{"formula": "β-Si3N4 (0001) facet functionalized with NH2 at 6.0/nm² and NH at 6.0/nm²", "case": "N atom (in NH; bonded to H, and to N of the surface; accepting an H bond from N) of reacted atomic N (turned into NH (with H from the slab, on N)), adsorbed at an areal density of 0.67/nm²", "xc": "r²SCAN ΔSCF on r²SCAN+rVV10 geometries", "remark": "not checked against measurements; other products may be lower; about the mean of a spin-split line", "initial-state part of BE(N 1s) − BE(1s of N bonded to 3 H in NH3 gas) [eV]": 0.09}
{"formula": "bare Co(0001) surface", "case": "ordered monolayer of the sulfonic acid C6H6O3S (R-SO3H → RSO3* + ½ H2, R = phenyl), packing density 3.81 molecules/nm², 2 per supercell", "xc": "rev-vdW-DF2", "remark": "this kind of calculation missed its lab check", "SAM thickness (uncoated surface's top atom to molecules' top atom, H atoms excluded) [Å]": 7.1}
{"formula": "pseudomorphic Al0.25Ga0.75N/GaN(0001)", "case": "Ga atom (bonded to 3 N at 1.93 to 1.94 Å; 2.0 Å from the defect's centre; 1.0 Å into the GaN from the interface at the Ga face (0001) of GaN) at an N vacancy (charge +1; 1.6 Å into the GaN from the interface at the Ga face (0001) of GaN) in a stack", "xc": "PBEsol ΔSCF on HSE06 geometries", "remark": "atoms' shifts narrowly missed their lab check; one small model of the interface; the alloy is an ordered stand-in", "ΔEB(Ga 2p) relative to the same atom in the defect-free system [eV]": 0.50, "Ga 2p initial-state shift referenced to the same atom without the defect [eV]": 0.91, "Ga 2p ΔBE, final-state part (with defect minus without, same atom) [eV]": -0.41}
{"formula": "Zn4SeS3", "sg": "P-43m", "case": "Ta on Zn's site, an ordered alloy", "xc": "DD-RSH-CAM", "minimum Ta–S interatomic distance in charge state +3 [Å]": 2.29, "off-center distance of the Ta dopant, charge state +3 [Å]": 0.01, "minimum Ta–S interatomic distance in charge state +2 [Å]": 2.33, "off-center distance of the Ta dopant, charge state +2 [Å]": 0.04, "minimum Ta–S interatomic distance in charge state +1 [Å]": 2.40, "off-center distance of the Ta dopant, charge state +1 [Å]": 0.03}
{"formula": "addition reaction MoO2Br2 + H2S → MoO(OH)(SH)Br2 in the gas phase", "xc": "ωB97M-V//ωB97X-D3(BJ)", "Eckart tunnelling correction κ for the highest-energy TS at 100 °C": 6.5, "Eckart tunnelling correction κ for the highest-energy TS at 200 °C": 2.9, "Eckart tunnelling correction κ for the highest-energy TS at 300 °C": 2, "Eckart tunnelling correction κ for the highest-energy TS at 400 °C": 1.6}
{"formula": "monoclinic HfO2", "sg": "P21/c, #14", "case": "Ta substituting for Hf adjacent to Ba substituting for Hf (Ta_Hf–Ba_Hf), total magnetic moment 1 μB for q = -2 and 2 μB for q = -3", "xc": "r2SCAN meta-GGA", "remark": "the spin is unsure; the pair isn't bound at some charges; one charge would lose its carrier to a band; such barriers missed their lab check, and real ones can be far lower", "classical barrier to electron trapping by the defect in charge state -2, from configuration-coordinate curves [eV]": 0.28}
{"formula": "bare CoSi2(111), ending in a Si-Co-Si trilayer", "case": "recoil ejection of Si from the surface, kick along the outward normal to the Si atom, which has 3 Si-Si and 3 Si-Co bonds to the surface and is outermost, 1.10 nm² cell at 0 K, one trajectory after a recoil of 6.962 eV", "xc": "r²SCAN molecular dynamics", "pull-back force on Si at 89.27 fs [eV/Å]": 0.60, "pull-back force on Si at 121.07 fs [eV/Å]": 0.30}
{"formula": "Ir", "sg": "Fm-3m, #225", "case": "Sb randomly substituted for Ir, c = 12.0/100 per lattice site", "xc": "r²SCAN on PBEsol geometries", "rough proportion of the projected density of states (PDOS) at the Fermi energy due to iridium [%]": 98, "rough proportion of the projected density of states (PDOS) at the Fermi energy due to antimony [%]": 2}
{"formula": "zinc-blende ZnS", "case": "Cr substituting for Zn (Cr_Zn)", "xc": "r²SCAN with HSE06 band edges", "remark": "this method missed its lab check", "lowest thermodynamically stable charge state [e]": -1}
{"formula": "an antiparallel bilayer of GaSe-type InS on ZrSe2 in AbC AccA stacking", "case": "sites lettered from the bottom, anions in capitals, strained to a common lattice", "xc": "rev-vdW-DF2", "remark": "not checked against measurements", "calculated bandgap energy [eV]": 0.57}
{"formula": "rutile TiO2", "case": "Mo substituting for Ti (Mo_Ti), total magnetic moment 0 μB for q = +2 and 1 μB for q = +1", "xc": "HISS + one-dimensional multiphonon theory with HSE06 coupling", "remark": "depends on the cell's size; from an extrapolated curve; other routes probably dominate; such values missed their lab check badly, and real capture can be far faster", "σn(T = 300 K) for direct multiphonon capture of an electron at a defect of charge +2 [cm²]": 2.4e-16}
{"formula": "Sn-decorated Σ9 (221)[1-10] symmetric tilt grain boundary in fcc Rh", "case": "substitutional solute on the Rh site, 1.15 atoms nm⁻²", "xc": "LAK + Landauer transport", "remark": "the same calculation in r2SCAN missed its lab check on pure metals' clean boundaries; may not be converged", "increase in resistance-area product over the clean boundary [fΩ m²]": 0.058, "ASR (area-specific resistance) [fΩ m²]": 0.455, "mean electron reflection probability [%]": 50.8, "Landauer conductance per unit area [×10¹⁵ S/m²]": 1.118}